TASK gives indium on the hafnium site near the interface of a-HfO2 on a-In3GaZn2O8 (8-coordinated site (all O) in amorphous HfO2, 2.1 Å away from interface 1) (remark: one site in one model; a metastable level in HSE06; involves a charge at which the stack's own anions bond to each other; the same calculation in HSE06 missed its lab check) an ε(+1/0) − E_VBM, a-In3GaZn2O8 of 0.04 eV.

TASK predicts that interstitial O near the interface of amorphous Al2O3 on amorphous In3GaZn2O8 (2.9 Å into the amorphous Al2O3 from interface 2, bonded to 2 Al + 1 In at charge +2, bonded to 2 Al + 1 Zn at charge -2) (remark: one site in one model; a metastable level in HSE06; the glass itself may hold the carrier; includes a wider rearrangement of the stack; not converged with the cell's size; its depth differs with its charge; the same calculation in HSE06 missed its lab check) has an ε(-1/-2) − E_VBM, a-In3GaZn2O8 of 0.08 eV.